DFT results

[DD-r2SCAN] w-aluminum nitride, Ca at the Al position adjacent to Li at the Al position, in its lowest form at each charge (remark: the pair may not be bound; not checked against measurements): algebraically smallest eigenvalue of P_ij, the elastic dipole tensor, in the -3 charge state with E_F at the valence-band edge (positive if the crystal expands) = -2.9 eV, elastic dipole tensor, middle principal component, q = -3, E_F at VBM, positive if the defect expands the lattice = 37.5 eV, maximum eigenvalue of the elastic dipole tensor P_ij for q = -3 and E_F = E_VBM (positive = expansive) = 37.5 eV
[DFT-HSE06] HZO in Pc, monoclinic, C at the O position adjacent to Y at the Zr position, an ordered alloy, in its lowest form at each charge (remark: the supercell may bias an open shell's anisotropy; not checked against measurements): algebraically smallest eigenvalue of P_ij, the elastic dipole tensor, in the +2 charge state with E_F at the valence-band edge (positive if the crystal expands) = 10.9 eV, elastic dipole tensor, middle principal component, q = +2, E_F at VBM, positive if the defect expands the lattice = 16.6 eV, maximum eigenvalue of the elastic dipole tensor P_ij for q = +2 and E_F = E_VBM (positive = expansive) = 23.6 eV
[DFT-r2SCAN] cubic scandium(III) oxide, Al at the Sc position adjacent to N at the O position, in its lowest form at each charge (remark: the supercell may bias an open shell's anisotropy; not checked against measurements): lowest eigenvalue of the elastic dipole tensor in charge state 0 (positive for lattice expansion) = -8.7 eV, intermediate principal elastic dipole component, charge 0 (sign convention: positive = expansive) = -7.3 eV, largest principal value of the elastic dipole tensor in charge state 0 (positive for lattice expansion) = -4.3 eV
[DFT-r2SCAN] hexagonal germanium oxide, F at the O position adjacent to F at the O position, in its lowest form at each charge (remark: the pair may not be bound; not checked against measurements): algebraically smallest eigenvalue of P_ij, the elastic dipole tensor, in the -2 charge state with E_F at the valence-band edge (positive if the crystal expands) = -7.2 eV, elastic dipole tensor, middle principal component, q = -2, E_F at VBM, positive if the defect expands the lattice = 2.0 eV, maximum eigenvalue of the elastic dipole tensor P_ij for q = -2 and E_F = E_VBM (positive = expansive) = 3.0 eV
[DFT-r2SCAN] cubic Y2O3 in Ia-3, interstitial Pt, in the lowest form on its migration path (remark: not checked against measurements): lowest eigenvalue of the elastic dipole tensor in charge state 0 (positive for lattice expansion) = 15.2 eV, intermediate principal elastic dipole component, charge 0 (sign convention: positive = expansive) = 20.6 eV, largest principal value of the elastic dipole tensor in charge state 0 (positive for lattice expansion) = 24.0 eV
[DFT-PBEsol] wurtzite zinc(II) oxide in P63mc, hexagonal, Pt interstitial, in the lowest form on its migration path (remark: a rival form or path lies close; the supercell may bias an open shell's anisotropy; not checked against measurements): algebraically smallest eigenvalue of P_ij, the elastic dipole tensor, in the +1 charge state with E_F at the valence-band edge (positive if the crystal expands) = 16.6 eV, elastic dipole tensor, middle principal component, q = +1, E_F at VBM, positive if the defect expands the lattice = 17.4 eV, maximum eigenvalue of the elastic dipole tensor P_ij for q = +1 and E_F = E_VBM (positive = expansive) = 24.8 eV
[DFT-HSE06] alpha-gallium(III) nitride, Cd at the Ga position adjacent to P at the N position, in its lowest form at each charge (remark: the pair may not be bound; not checked against measurements): algebraically smallest eigenvalue of P_ij, the elastic dipole tensor, in the -1 charge state with E_F at the valence-band edge (positive if the crystal expands) = 26.6 eV, elastic dipole tensor, middle principal component, q = -1, E_F at VBM, positive if the defect expands the lattice = 28.3 eV, maximum eigenvalue of the elastic dipole tensor P_ij for q = -1 and E_F = E_VBM (positive = expansive) = 28.3 eV
[DD-r2SCAN] HfSiO4 in I41/amd, B on Si's site next to Ti on Hf's site, in its lowest form at each charge (remark: the pair may not be bound; the supercell may bias an open shell's anisotropy; not checked against measurements): algebraically smallest eigenvalue of P_ij, the elastic dipole tensor, in the -2 charge state with E_F at the valence-band edge (positive if the crystal expands) = -12.5 eV, elastic dipole tensor, middle principal component, q = -2, E_F at VBM, positive if the defect expands the lattice = -8.5 eV, maximum eigenvalue of the elastic dipole tensor P_ij for q = -2 and E_F = E_VBM (positive = expansive) = -7.2 eV
[DD-r2SCAN] 4H-silicon carbide, Be at the Si position adjacent to the F interstitial, in its lowest form at each charge (remark: not checked against measurements): algebraically smallest eigenvalue of P_ij, the elastic dipole tensor, in the -1 charge state with E_F at the valence-band edge (positive if the crystal expands) = 1.2 eV, elastic dipole tensor, middle principal component, q = -1, E_F at VBM, positive if the defect expands the lattice = 3.7 eV, maximum eigenvalue of the elastic dipole tensor P_ij for q = -1 and E_F = E_VBM (positive = expansive) = 30.7 eV
[DFT-r2SCAN] monoclinic zirconium oxide in P21/c, monoclinic, Ga at the Zr position adjacent to Nb at the Zr position, in its lowest form at each charge (remark: the pair may not be bound; the supercell may bias an open shell's anisotropy; not checked against measurements): algebraically smallest eigenvalue of P_ij, the elastic dipole tensor, in the -2 charge state with E_F at the valence-band edge (positive if the crystal expands) = -10.0 eV, elastic dipole tensor, middle principal component, q = -2, E_F at VBM, positive if the defect expands the lattice = -0.6 eV, maximum eigenvalue of the elastic dipole tensor P_ij for q = -2 and E_F = E_VBM (positive = expansive) = 3.8 eV
[DFT-HSE06] rhombohedral perovskite lanthanum aluminum oxide, N at the O position adjacent to an Al vacancy, in its lowest form at each charge (remark: rough, as the host's stress is far from linear; the pair may not be bound; the supercell may bias an open shell's anisotropy; not checked against measurements): algebraically smallest eigenvalue of P_ij, the elastic dipole tensor, in the -3 charge state with E_F at the valence-band edge (positive if the crystal expands) = 10.3 eV, elastic dipole tensor, middle principal component, q = -3, E_F at VBM, positive if the defect expands the lattice = 15.4 eV, maximum eigenvalue of the elastic dipole tensor P_ij for q = -3 and E_F = E_VBM (positive = expansive) = 18.0 eV
[DFT-r2SCAN] quartz (silicon dioxide) in P3221, trigonal, N at the O position adjacent to Zr at the Si position, in its lowest form at each charge (remark: depends on the cell's size; not checked against measurements): algebraically smallest eigenvalue of P_ij, the elastic dipole tensor, in the +1 charge state with E_F at the valence-band edge (positive if the crystal expands) = -15.1 eV, elastic dipole tensor, middle principal component, q = +1, E_F at VBM, positive if the defect expands the lattice = 6.3 eV, maximum eigenvalue of the elastic dipole tensor P_ij for q = +1 and E_F = E_VBM (positive = expansive) = 16.1 eV
[DFT-r2SCAN] diamond (carbon), Be substitutional adjacent to a Be substitutional, in its lowest form at each charge: algebraically smallest eigenvalue of P_ij, the elastic dipole tensor, in the -1 charge state with E_F at the valence-band edge (positive if the crystal expands) = 4.0 eV, elastic dipole tensor, middle principal component, q = -1, E_F at VBM, positive if the defect expands the lattice = 24.1 eV, maximum eigenvalue of the elastic dipole tensor P_ij for q = -1 and E_F = E_VBM (positive = expansive) = 32.4 eV
[DFT-HSE06] hafnium dioxide in Pca21, orthorhombic, C at the O position adjacent to N at the O position, in its lowest form at each charge (remark: not checked against measurements): algebraically smallest eigenvalue of P_ij, the elastic dipole tensor, in the +1 charge state with E_F at the valence-band edge (positive if the crystal expands) = -7.2 eV, elastic dipole tensor, middle principal component, q = +1, E_F at VBM, positive if the defect expands the lattice = 9.6 eV, maximum eigenvalue of the elastic dipole tensor P_ij for q = +1 and E_F = E_VBM (positive = expansive) = 19.3 eV
[DFT-r2SCAN] zirconium orthosilicate in I41/amd, tetragonal, La at the Zr position adjacent to an O vacancy, in its lowest form at each charge (remark: not checked against measurements): algebraically smallest eigenvalue of P_ij, the elastic dipole tensor, in the +1 charge state with E_F at the valence-band edge (positive if the crystal expands) = 15.1 eV, elastic dipole tensor, middle principal component, q = +1, E_F at VBM, positive if the defect expands the lattice = 15.8 eV, maximum eigenvalue of the elastic dipole tensor P_ij for q = +1 and E_F = E_VBM (positive = expansive) = 28.5 eV
[DFT-HSE06] bixbyite In2O3 in Ia-3, Hf on In's site next to interstitial O, in its lowest form at each charge (remark: not checked against measurements): algebraically smallest eigenvalue of P_ij, the elastic dipole tensor, in the +1 charge state with E_F at the valence-band edge (positive if the crystal expands) = 4.9 eV, elastic dipole tensor, middle principal component, q = +1, E_F at VBM, positive if the defect expands the lattice = 6.4 eV, maximum eigenvalue of the elastic dipole tensor P_ij for q = +1 and E_F = E_VBM (positive = expansive) = 10.0 eV